First-principles data

- Zn2TeS (Pmn21): r2SCAN+rVV10 computed smallest valence-to-conduction band separation at the same k-point 2.05 eV
- Mn2Fe4O3(PO4)3 (C2/c): r2SCAN+U computed smallest valence-to-conduction band separation at the same k-point 0.68 eV
- PtMoO5 (P21/c): r2SCAN+rVV10 computed smallest valence-to-conduction band separation at the same k-point 0.72 eV
- cristobalite-type phosphorus oxynitride (I212121): DFT-HSE06 computed smallest valence-to-conduction band separation at the same k-point 7.24 eV